Calculated properties

Task: estimate the PBEsol result for the (11-20) surface plane of TaMo6 (R-3) (11.8 Å thick layer).
Answer: surface energy γ 3.40 J/m2

Task: estimate the HISS result for Au_Cu in HfCu2 (P6/mmm) (1/24 substitution).
Answer: mean density of states in a window of roughly ±0.4 eV centred on EF 0.384 states/eV per atom

Q: What does PBEsol give for the (100) surface plane of CsAc2F7 (Cmmm) (15.5 Å thick layer)?
A: The surface energy γ is 0.34 J/m2.

Task: estimate the PBEsol result for the (110) surface plane of ZrCu2Ga (Fm-3m) (4.3 Å thick layer).
Answer: mean density of states in a window of roughly ±0.2 eV centred on EF 0.788 states/eV per atom

Task: estimate the PBEsol result for the (10-10) surface plane of HfPdAs (P-62m) (23.0 Å thick layer).
Answer: work function Φ 3.81 eV

Task: estimate the PBEsol result for Si substituting for In in Sr3MgIn (C2/c) (1 in 6).
Answer: mean density of states in a window of roughly ±0.4 eV centred on EF 0.713 states/eV per atom

Task: estimate the HSE03 result for the (110) surface of CoPtZn2 (Fm-3m) (6.2 Å film) (remark: doubtful: it includes the strain energy of another functional's geometry).
Answer: surface energy γ 0.26 J/m2

Task: estimate the PBEsol result for the (11-20) surface plane of SrHgSn (P63mc) (4.9 Å thick layer).
Answer: ⟨dNN⟩ 2.945 Å, film thickness (nucleus to nucleus) 2.525 Å and closest atom–atom distance 2.885 Å

Q: What does PBEsol give for the (010) surface plane of Na2Li2NpO5 (Cm) (4.5 Å thick layer)?
A: The magnetization M is 0.10 Bohr magnetons per atom.

Q: What does PBEsol give for Zr2TaSi2 (P4/mbm)?
A: The mean density of states in a window of roughly ±0.2 eV centred on EF is 0.411 states/eV per atom.

Task: estimate the vdW-DF2 result for Ti2CrZn (P4/mmm).
Answer: mean density of states in a window of roughly ±0.2 eV centred on EF 1.023 states/eV per atom and Fermi-surface average of vF 2.733 10⁵ m/s

Task: estimate the AM05 result for Cu substituting for Mn in MnSe (I-4m2) (1 in 16) (remark: doubtful: it includes the strain energy of another functional's geometry).
Answer: substitution energy 0.62 eV